Simulation summary

a slab model of the tetragonal Hf$_{0.5}$Zr$_{0.5}$O$_{2}$ (101) surface (P42/nmc, free-standing, 6 cation layers) (indexed on a 3.6 × 3.6 × 5.2 Å cell, Hf/Zr in alternating planes, bare, 2 Dy_Hf + 1 V_O per 45 Å² cell, dopants in the middle layers) was studied in r2SCAN on r2SCAN+rVV10 geometries (remark: not checked against measurements; the doped film is only metastable; includes a rearrangement of a face), where its doping energy per Dy atom, bixbyite Dy$_{2}$O$_{3}$ source and m-HfO$_{2}$ sink equals -0.229 eV per Dy and its magnitude of the dopant-induced change in the vacuum potential step across the slab equals 0.46 eV.

Within PBEsol on r2SCAN+rVV10 geometries, a free-standing (001) film of 6 cation layers cut from monoclinic (P21/c) ZrO2 (2×1 cell, bare, doped with 2 Dy for Zr and 1 O vacancy per 54 Å² cell, dopants in the outermost cation layer) (remark: not checked against measurements) is found to have a doping energy per Dy atom, bixbyite Dy$_{2}$O$_{3}$ source and m-ZrO$_{2}$ sink of -0.063 eV per Dy and a doping-induced change in the vacuum level difference (dopant-side surface minus opposite surface) of -1.05 eV.